According to r2SCAN, a W substitutional on In in indium phosphide (neutral charge state with 1 unpaired electron) (remark: sensitive to a small gap between the defect's levels) has a spring constant along the W–P axis for each of the 4 nearest P atoms of 9.6 eV/Å².